Computed values

Q: What does RPBE give for In on the Mo site (In_Mo) in molybdenum disilicide (MoSi₂) (space group I4/mmm, no. 139) (remark: not checked against measurements; may not be converged with the cell's size)?
A: The formation energy relative to the most stable In site in the extreme Mo-rich limit, where a native defect has zero formation energy is 6.34 eV, the formation energy relative to the most stable In site in the extreme Si-rich limit, where a native defect has zero formation energy is 0.00 eV and the relative formation energy of In (most stable site = 0) at chemical potentials midway between the two limits is 2.32 eV.

Task: estimate the r2SCAN on r2SCAN+rVV10 geometries result for reacted O3 (split into 3 × O (on Al)) on bare (111)-oriented aluminum surface (coverage 0.91 per nm²) (remark: other products may be lower).
Answer: surface work function in the presence of the adsorbate 4.01 eV

Q: What does rev-vdW-DF2 give for the band of the antisymmetric C-H stretch of CH3 bonded to C (6 modes per cell) at the reacting site after the step Si-H* + Hf(NEtMe)4 → Si-Hf(NEtMe)3* + HNEtMe on H-terminated Si(100)-(2×1) (one H per dimer atom) (1.2 nm² cell) (remark: the product may have lower forms)?
A: The mean length of the bonds involved in the stretch is 1.102 Å.

Q: What does scalar-relativistic r2SCAN give for an isolated system of one neutral neon atom and one neutral chlorine atom (lowest electronic state found, positive if the Cl end is positive)?
A: The μ at 0.9 Å separation is -1.84 D, the μ at 1 Å separation is -1.74 D, the μ at 1.1 Å separation is -1.89 D, the μ at 1.2 Å separation is -2.39 D, the μ at 1.3 Å separation is -2.94 D and the μ at 1.4 Å separation is -2.94 D.

Q: What does r2SCAN+rVV10 give for Ni(EtCp)2 adsorbed on α-cristobalite SiO2(101) with 4.9 single silanols per nm² (coverage 0.61 per nm², intact) (remark: this method missed its lab check)?
A: The binding energy to the surface (negative if bound) is -0.92 eV.

Q: What does HISS give for Cl_i in a-In-Ga-Zn-O (In:Ga:Zn = 3:1:1) (at a site where it rests at charge -1 as a chloride ion, with Cl bonded to In at 2.66 Å, In at 2.77 Å, Fermi level at the conduction band minimum, against ½Cl2) (remark: a learned potential made the glass; not checked against measurements; one site in one model; includes a lasting rearrangement of the glass)?
A: The defect formation energy E^f[X^q] for q = -1 is -1.42 eV.

Q: What does PBE0-D3(BJ)//ωB97X-D3(BJ) give for the gas-phase ion-pair formation e⁻ + BBr3(NCMe) → BBr3⁻ + MeCN⁺ + e⁻ (NCMe: acetonitrile) (remark: not checked against measurements)?
A: The thermochemical threshold E_th(0 K) is 11.38 eV.

Q: What does r2SCAN+rVV10 give for NF₃/RuAl(110), clean surface (coverage 1.00 per nm², intact) (remark: at best metastable, as a reacted form is lower in r2SCAN+rVV10)?
A: The adsorbate charge state from Bader charge analysis (net charge, electron gain negative) is -0.30 e and the ΔΦ is 0.16 eV.

Task: estimate the r2SCAN+rVV10//rev-vdW-DF2 result for CH₃C(CH₃)N(ads) on TiN(100) with N/Ti termination (remark: the same calculation in rev-vdW-DF2 missed its lab check).
Answer: ΔE_form with CH₄, NH₃ and H₂ gases as the energy reference 2.80 eV

Q: What does rev-vdW-DF2 give for the dissociation of adsorbed CH₃C(CH₂)C(CH₂)(CH₃)O into adsorbed CH₃C(CH₂)(O)C(CH₂)CH₂ and H on Ru(101̄1)?
A: The C–H distance in the transition state, breaking bond is 1.45 Å, the magnitude of the TS imaginary frequency with the slab atoms held fixed is 713 cm⁻¹, the Bader charge on the adsorbate in the transition state (net) is -0.97 e and the E_ZPE(TS) − E_ZPE(IS) is -0.14 eV.

Task: estimate the HSE06 + Boltzmann transport with a constant relaxation time result for MoSn2 (space group P6222) (r2SCAN structure) (remark: the same calculation in r2SCAN missed its lab check on Hall coefficients for a constant mean free path; so anisotropic that a polycrystal's value can lie far from the mean).
Answer: normal Hall coefficient at 295 K (low field along a, negative for n-type conduction) 13.1 ×10⁻¹⁰ m³/C, 295 K low-field ordinary Hall coefficient (B along c, electrons negative, holes positive) -13.4 ×10⁻¹⁰ m³/C and ordinary ⟨R_H⟩ (295 K, B → 0, orientation average) 4.26 ×10⁻¹⁰ m³/C

Q: What does B2GP-PLYP-D3(BJ)//ωB97X-D3(BJ) give for the gas-phase dissociative ionization e⁻ + TiMeCl3 → TiMeCl2⁺ + Cl + 2 e⁻ (remark: not checked against measurements)?
A: The thermochemical threshold E_th(0 K) is 12.48 eV.